[hybrid DFT (HSE06)] Cd8 Rh1 U2 in P4/mmm, No. 123: density of states N(E) averaged over approximately EF ± 0.4 eV = 0.479 states/eV per atom
[TM] In1 N2 Zr3 in P63/mmc, No. 194, external pressure of 16 GPa: density of states N(E) averaged over approximately EF ± 0.4 eV = 0.462 states/eV per atom
[optPBE-vdW] Ca5Au2 in C2/c: density of states N(E) averaged over approximately EF ± 0.4 eV = 0.851 states/eV per atom
[TM] Lu1 Se5 in Cmcm, No. 63, biaxial ε∥ = -1.5%, (010) plane: density of states N(E) averaged over approximately EF ± 0.4 eV = 0.422 states/eV per atom
[DFT (PBEsol)] Ca1 O4 V2 in Cmcm, No. 63 (remark: not the ground state; doubtful): density of states N(E) averaged over approximately EF ± 0.4 eV = 0.494 states/eV per atom, Poisson's ratio (Hill) = 0.268, polycrystalline longitudinal sound velocity = 8.685 km/s, isotropic aggregate VS = 4.887 km/s, Debye characteristic temperature from elastic data = 754.1 K
[r²SCAN+D3(BJ)] Nb2WTiO8 in Cmmm: density of states N(E) averaged over approximately EF ± 0.4 eV = 0.371 states/eV per atom
[optB88-vdW] As1 Ir1 Zr1 in P-43m, No. 215: density of states N(E) averaged over approximately EF ± 0.4 eV = 0.548 states/eV per atom
[DFT (r2SCAN)] Ag2 Cu1 Sb1 Se4 in Pmm2, No. 25: density of states N(E) averaged over approximately EF ± 0.4 eV = 0.543 states/eV per atom
[rVV10] IrC4N2H4Br2 in Cmmm (remark: doubtful: a missing or small moment may come from starting with too little spin, or none): density of states N(E) averaged over approximately EF ± 0.4 eV = 0.248 states/eV per atom
[hybrid DFT (HSE06)] Co1 Cr1 Pt6 in P4mm, No. 99, biaxial ε∥ = -1%, (001) plane: density of states N(E) averaged over approximately EF ± 0.4 eV = 0.599 states/eV per atom, largest single-site spin moment (m_max) = 3.490 Bohr magnetons
[revTPSS] B8 Cr1 Mo1 in Pmn21, No. 31, external pressure of 8 GPa: density of states N(E) averaged over approximately EF ± 0.4 eV = 0.104 states/eV per atom
[vdW-DF-cx] Ni1 Zn13 in C2/m, No. 12: density of states N(E) averaged over approximately EF ± 0.4 eV = 0.235 states/eV per atom
[DFT (r2SCAN)] Co2 Ni1 Ti3 in C2/c, No. 15, uniaxial strain ε = -1.5% along [001]: density of states N(E) averaged over approximately EF ± 0.4 eV = 0.604 states/eV per atom, strain-induced change in total energy = 2.289 meV atom⁻¹, uniaxial stress (+ tensile, − compressive) = -3.343 GPa
[DFT (PBEsol)] Ti2Ta2CoAl7 in Imm2, -1% biaxial strain in the (001) plane: density of states N(E) averaged over approximately EF ± 0.4 eV = 0.589 states/eV per atom, spin polarization around the Fermi energy = -1.89 %, largest single-site spin moment (m_max) = 0.432 Bohr magnetons, strain-induced change in total energy = 2.424 meV atom⁻¹, mean in-plane stress (negative in compression) = -2.547 GPa
[hybrid DFT (HSE06)] Magnéli phase Ti9O17, biaxial ε∥ = -1%, (010) plane (remark: doubtful: the cells may differ in a second way, such as a distortion that only some of them made, so their differences needn't come from the stated change): density of states N(E) averaged over approximately EF ± 0.4 eV = 0.288 states/eV per atom, strain-induced change in total energy = 4.260 meV atom⁻¹, mean in-plane stress (negative in compression) = -2.511 GPa
[DFT-LDA] NbPt4S4Se6 in P3m1: density of states N(E) averaged over approximately EF ± 0.4 eV = 0.256 states/eV per atom